Calculated properties

With the RPA on formation and cohesion (on r²SCAN's orbitals), we obtain for Pd5Au7 in C2/m an E_coh (RPA) of 3.47 eV/atom and an ACFDT-RPA formation energy of -0.06 eV/atom. Calculations on Sr2CoRuO6 in C2/m with the RPA on formation and cohesion (on r²SCAN's orbitals) yield an E_coh (RPA) of 4.85 eV/atom. With the RPA on formation and cohesion (on r²SCAN's orbitals), we obtain for SrCd2As2 in P-3m1 an E_coh (RPA) of 2.58 eV/atom. Calculations on Na4Li5(BO3)3 in C2/c with the RPA on formation and cohesion (on r²SCAN's orbitals) yield an E_coh (RPA) of 4.75 eV/atom and an ACFDT-RPA formation energy of -2.369 eV/atom. With the RPA on formation and cohesion (on r²SCAN's orbitals), we obtain for LiMnO4·3H2O in P6_3mc an E_coh (RPA) of 3.53 eV/atom. With the RPA on formation and cohesion (on r²SCAN's orbitals), we obtain for CdSb2 in I4_122 an E_coh (RPA) of 2.19 eV/atom and an ACFDT-RPA formation energy of -0.027 eV/atom. With the RPA on formation and cohesion (on r²SCAN's orbitals), we obtain for CaPd3 in Pm-3m an E_coh (RPA) of 3.57 eV/atom and an ACFDT-RPA formation energy of -0.501 eV/atom. Experimentally, NbN (phase not stated) has a cohesive energy of 347 kcal/mol and a formation enthalpy of -246.7 kJ/mol, or -1.278 eV/atom (298 K). Calculations on WC-type niobium nitride with the RPA on formation and cohesion (on r²SCAN's orbitals) yield an E_coh (RPA) of 7.10 eV/atom and an ACFDT-RPA formation energy of -1.234 eV/atom. With the RPA on formation and cohesion (on r²SCAN's orbitals), we obtain for Rh2CuZn3 in Cmmm an E_coh (RPA) of 3.38 eV/atom and an ACFDT-RPA formation energy of -0.399 eV/atom. With the RPA on formation and cohesion (on r²SCAN's orbitals), we obtain for FeRhS4 in P2_1/c an E_coh (RPA) of 3.95 eV/atom and an ACFDT-RPA formation energy of -0.48 eV/atom. In the lab, BaTe (Fm-3m) shows a cohesive energy of 707 kJ/mol (heats of formation) and a formation enthalpy of -266 kJ/mol, or -1.38 eV/atom (NaCl type (B1), 298 K). Calculations on rock salt barium telluride in Fm-3m with the RPA on formation and cohesion (on r²SCAN's orbitals) yield an E_coh (RPA) of 4.10 eV/atom and an ACFDT-RPA formation energy of -2.10 eV/atom. With the RPA on formation and cohesion (on r²SCAN's orbitals), we obtain for Mo2Fe3Si in P6_3/mmc an E_coh (RPA) of 5.17 eV/atom and an ACFDT-RPA formation energy of -0.201 eV/atom. Calculations on BaBeF4 in Pnma with the RPA on formation and cohesion (on r²SCAN's orbitals) yield an E_coh (RPA) of 5.21 eV/atom and an ACFDT-RPA formation energy of -3.90 eV/atom. Calculations on corundum-type Mg4Ta2O9 in P-3c1 with the RPA on formation and cohesion (on r²SCAN's orbitals) yield an E_coh (RPA) of 6.02 eV/atom and an ACFDT-RPA formation energy of -3.11 eV/atom. With the RPA on formation and cohesion (on r²SCAN's orbitals), we obtain for CuInGeSe4 in I-4 an E_coh (RPA) of 3.19 eV/atom and an ACFDT-RPA formation energy of -0.463 eV/atom. In the lab, BaO (Fm-3m) shows a cohesive energy of 5.12 eV per atom (atomization enthalpy at 298 K, from measured heats, thermochemical cycle) and a formation enthalpy of -548 kJ/mol (298.15 K). With the RPA on formation and cohesion (on r²SCAN's orbitals), we obtain for rock-salt BaO in Fm-3m an E_coh (RPA) of 4.93 eV/atom and an ACFDT-RPA formation energy of -2.81 eV/atom.